Calculated properties

Q: What does r2SCAN+U give for monoclinic ZnNi₄O₅ (space group C2/m)?
A: The free path beyond which half of the heat is carried at 300 K by the Boltzmann equation in r2SCAN+U is 117.4 nm, the share of the heat-carrying phonons' scattering that is by four-phonon collisions at 300 K by the Boltzmann equation in r2SCAN+U is 8.2 % and the rise in the lattice thermal conductivity in r2SCAN+U at 300 K with one isotope of each element is 2.3 %.

Q: What does r2SCAN+U give for monoclinic Na₄CuO₃ (space group Cc)?
A: The free path beyond which half of the heat is carried at 300 K by the Boltzmann equation in r2SCAN+U is 1.6 nm, the share of the heat-carrying phonons' scattering that is by four-phonon collisions at 300 K by the Boltzmann equation in r2SCAN+U is 26.0 % and the share of the lattice thermal conductivity in r2SCAN+U at 300 K that is left in grains of 50 nm is 93.9 %.

Q: What does r2SCAN+U give for trigonal MnAs₂O₆ (space group P3̄1m)?
A: The free path beyond which half of the heat is carried at 300 K by the Boltzmann equation in r2SCAN+U is 33.3 nm and the share of the heat-carrying phonons' scattering that is by four-phonon collisions at 300 K by the Boltzmann equation in r2SCAN+U is 5.7 %.

Q: What does r2SCAN+U give for Mn2FeWO6 (space group P1)?
A: The free path beyond which half of the heat is carried at 300 K by the Boltzmann equation in r2SCAN+U is 28.9 nm and the share of the heat-carrying phonons' scattering that is by four-phonon collisions at 300 K by the Boltzmann equation in r2SCAN+U is 8.1 %.

Q: What does r2SCAN+U give for monoclinic BiNi₂BP₂O₁₀ (space group P2₁/m)?
A: The free path beyond which half of the heat is carried at 300 K by the Boltzmann equation in r2SCAN+U is 33.2 nm and the share of the heat-carrying phonons' scattering that is by four-phonon collisions at 300 K by the Boltzmann equation in r2SCAN+U is 7.7 %.

Q: What does r2SCAN+U give for TiV2O4 (space group Fd-3m)?
A: The free path beyond which half of the heat is carried at 300 K by the Boltzmann equation in r2SCAN+U is 89.9 nm, the share of the heat-carrying phonons' scattering that is by four-phonon collisions at 300 K by the Boltzmann equation in r2SCAN+U is 6.9 % and the rise in the lattice thermal conductivity in r2SCAN+U at 300 K with one isotope of each element is 0.52 %.

Task: estimate the r2SCAN+U result for orthorhombic ScWO₄ (space group Cmmm).
Answer: free path beyond which half of the heat is carried at 300 K by the Boltzmann equation in r2SCAN+U 37.3 nm and share of the heat-carrying phonons' scattering that is by four-phonon collisions at 300 K by the Boltzmann equation in r2SCAN+U 5.2 %

Task: estimate the r2SCAN+U result for orthorhombic Bi₂Fe₄O₉ (space group Pbam).
Answer: free path beyond which half of the heat is carried at 300 K by the Boltzmann equation in r2SCAN+U 67.3 nm and share of the heat-carrying phonons' scattering that is by four-phonon collisions at 300 K by the Boltzmann equation in r2SCAN+U 13.2 %

Q: What does r2SCAN+U give for triclinic TlCu₅V₃O₁₃ (space group P1̄)?
A: The free path beyond which half of the heat is carried at 300 K by the Boltzmann equation in r2SCAN+U is 3.9 nm and the share of the heat-carrying phonons' scattering that is by four-phonon collisions at 300 K by the Boltzmann equation in r2SCAN+U is 16.6 %.

Q: What does r2SCAN+U give for orthorhombic ErMnO₃ (space group Pnma)?
A: The free path beyond which half of the heat is carried at 300 K by the Boltzmann equation in r2SCAN+U is 27.6 nm and the share of the heat-carrying phonons' scattering that is by four-phonon collisions at 300 K by the Boltzmann equation in r2SCAN+U is 7.7 %.

Q: What does r2SCAN+U give for monoclinic Y₂MnFeO₆ (space group P2₁/c)?
A: The free path beyond which half of the heat is carried at 300 K by the Boltzmann equation in r2SCAN+U is 28.6 nm and the share of the heat-carrying phonons' scattering that is by four-phonon collisions at 300 K by the Boltzmann equation in r2SCAN+U is 7.0 %.

Q: What does r2SCAN+U give for orthorhombic perovskite ScCrO₃?
A: The free path beyond which half of the heat is carried at 300 K by the Boltzmann equation in r2SCAN+U is 19.9 nm and the share of the heat-carrying phonons' scattering that is by four-phonon collisions at 300 K by the Boltzmann equation in r2SCAN+U is 15.0 %.

Task: estimate the r2SCAN+U result for monoclinic CaV₂(PO₄)₂F₂ (space group C2).
Answer: free path beyond which half of the heat is carried at 300 K by the Boltzmann equation in r2SCAN+U 1.6 nm and share of the heat-carrying phonons' scattering that is by four-phonon collisions at 300 K by the Boltzmann equation in r2SCAN+U 20.7 %

Q: What does r2SCAN+U give for delafossite CuCrO₂?
A: The free path beyond which half of the heat is carried at 300 K by the Boltzmann equation in r2SCAN+U is 109.0 nm and the share of the heat-carrying phonons' scattering that is by four-phonon collisions at 300 K by the Boltzmann equation in r2SCAN+U is 16.9 %.

Q: What does r2SCAN+U give for cubic EuCu₃O₄ (space group Pm3̄n)?
A: The free path beyond which half of the heat is carried at 300 K by the Boltzmann equation in r2SCAN+U is 15.2 nm and the share of the heat-carrying phonons' scattering that is by four-phonon collisions at 300 K by the Boltzmann equation in r2SCAN+U is 4.0 %.

Q: What does r2SCAN+U give for orthorhombic Ca₃Cu₂O₅ (space group Immm)?
A: The free path beyond which half of the heat is carried at 300 K by the Boltzmann equation in r2SCAN+U is 10.8 nm and the share of the heat-carrying phonons' scattering that is by four-phonon collisions at 300 K by the Boltzmann equation in r2SCAN+U is 11.4 %.

Task: estimate the r2SCAN+U result for α-Cu₃V₂O₈.
Answer: free path beyond which half of the heat is carried at 300 K by the Boltzmann equation in r2SCAN+U 8.9 nm and share of the heat-carrying phonons' scattering that is by four-phonon collisions at 300 K by the Boltzmann equation in r2SCAN+U 21.5 %

Q: What does r2SCAN+U give for alpha-Cu(IO₃)₂?
A: The free path beyond which half of the heat is carried at 300 K by the Boltzmann equation in r2SCAN+U is 14.6 nm, the share of the heat-carrying phonons' scattering that is by four-phonon collisions at 300 K by the Boltzmann equation in r2SCAN+U is 13.5 % and the share of the lattice thermal conductivity in r2SCAN+U at 300 K that is left in grains of 50 nm is 75.6 %.

Q: What does r2SCAN+U give for monoclinic V(PO₄)F (space group C2/c)?
A: The free path beyond which half of the heat is carried at 300 K by the Boltzmann equation in r2SCAN+U is 27.2 nm and the share of the heat-carrying phonons' scattering that is by four-phonon collisions at 300 K by the Boltzmann equation in r2SCAN+U is 10.0 %.

Task: estimate the r2SCAN+U result for monoclinic GaCrO₃ (space group C2/c).
Answer: free path beyond which half of the heat is carried at 300 K by the Boltzmann equation in r2SCAN+U 111.7 nm and share of the heat-carrying phonons' scattering that is by four-phonon collisions at 300 K by the Boltzmann equation in r2SCAN+U 4.4 %

Q: What does r2SCAN+U give for WMoO4 (space group Cmmm)?
A: The free path beyond which half of the heat is carried at 300 K by the Boltzmann equation in r2SCAN+U is 71.3 nm and the share of the heat-carrying phonons' scattering that is by four-phonon collisions at 300 K by the Boltzmann equation in r2SCAN+U is 3.3 %.

Task: estimate the r2SCAN+U result for tetragonal Cd₃CoFe₈O₁₆ (space group P4̄m2).
Answer: free path beyond which half of the heat is carried at 300 K by the Boltzmann equation in r2SCAN+U 119.8 nm and share of the heat-carrying phonons' scattering that is by four-phonon collisions at 300 K by the Boltzmann equation in r2SCAN+U 4.0 %

Task: estimate the r2SCAN+U result for LiNiTiO4 (space group C2/c).
Answer: free path beyond which half of the heat is carried at 300 K by the Boltzmann equation in r2SCAN+U 33.1 nm and share of the heat-carrying phonons' scattering that is by four-phonon collisions at 300 K by the Boltzmann equation in r2SCAN+U 7.8 %

Q: What does r2SCAN+U give for rhombohedral Cu₂O₃ (space group R3̄c)?
A: The free path beyond which half of the heat is carried at 300 K by the Boltzmann equation in r2SCAN+U is 95.6 nm and the share of the heat-carrying phonons' scattering that is by four-phonon collisions at 300 K by the Boltzmann equation in r2SCAN+U is 3.0 %.

Task: estimate the r2SCAN+U result for triclinic Li₃Ni₅O₁₀ (space group P1).
Answer: free path beyond which half of the heat is carried at 300 K by the Boltzmann equation in r2SCAN+U 26.9 nm, share of the heat-carrying phonons' scattering that is by four-phonon collisions at 300 K by the Boltzmann equation in r2SCAN+U 6.3 % and share of the lattice thermal conductivity in r2SCAN+U at 300 K that is left in grains of 50 nm 61.9 %

Task: estimate the r2SCAN+U result for orthorhombic MnFeGaO₄ (space group Imma).
Answer: free path beyond which half of the heat is carried at 300 K by the Boltzmann equation in r2SCAN+U 130.8 nm and share of the heat-carrying phonons' scattering that is by four-phonon collisions at 300 K by the Boltzmann equation in r2SCAN+U 4.2 %

Q: What does r2SCAN+U give for Sr5Mn5O13 (space group P4/m)?
A: The free path beyond which half of the heat is carried at 300 K by the Boltzmann equation in r2SCAN+U is 28.3 nm and the share of the heat-carrying phonons' scattering that is by four-phonon collisions at 300 K by the Boltzmann equation in r2SCAN+U is 6.9 %.

Q: What does r2SCAN+U give for pyroxene SrMnGe₂O₆?
A: The free path beyond which half of the heat is carried at 300 K by the Boltzmann equation in r2SCAN+U is 32.2 nm and the share of the heat-carrying phonons' scattering that is by four-phonon collisions at 300 K by the Boltzmann equation in r2SCAN+U is 5.0 %.

Task: estimate the r2SCAN+U result for orthorhombic Mg₂CoV₂O₈ (space group Cmce).
Answer: free path beyond which half of the heat is carried at 300 K by the Boltzmann equation in r2SCAN+U 46.2 nm and share of the heat-carrying phonons' scattering that is by four-phonon collisions at 300 K by the Boltzmann equation in r2SCAN+U 4.2 %

Q: What does r2SCAN+U give for inverse trirutile Cr₂WO₆ (space group P4₂/mnm)?
A: The free path beyond which half of the heat is carried at 300 K by the Boltzmann equation in r2SCAN+U is 155.9 nm, the share of the heat-carrying phonons' scattering that is by four-phonon collisions at 300 K by the Boltzmann equation in r2SCAN+U is 2.7 % and the share of the lattice thermal conductivity in r2SCAN+U at 300 K that is left in grains of 50 nm is 36 %.

Q: What does r2SCAN+U give for monoclinic CaCu₂V₂O₈ (space group P2₁/c)?
A: The free path beyond which half of the heat is carried at 300 K by the Boltzmann equation in r2SCAN+U is 16.7 nm and the share of the heat-carrying phonons' scattering that is by four-phonon collisions at 300 K by the Boltzmann equation in r2SCAN+U is 16.5 %.

Q: What does r2SCAN+U give for monoclinic NiCrO₄·H₂O (space group C2/c)?
A: The free path beyond which half of the heat is carried at 300 K by the Boltzmann equation in r2SCAN+U is 14.3 nm and the share of the heat-carrying phonons' scattering that is by four-phonon collisions at 300 K by the Boltzmann equation in r2SCAN+U is 29.0 %.